Simulation summary

| Formula | Space group | Functional | Remark | Total magnetic moment per atom [μ_B/atom] |
|---|---|---|---|---|
| CaMn2As2 | I4/mmm | r²SCAN | - | 0.0 |
| intermetallic Fe2PdAg | P4/mmm, No. 123 | r²SCAN | the magnetic order is undecided | 1.5 |
| barium copper titanium nitride (Ba2CuTiN3) | P4/nmm, No. 129 | r²SCAN | - | 0.0 |
| lanthanum manganese osmium oxide (La3Mn2Os3O14) | C2, No. 5 | r2SCAN+U | - | 0.0 |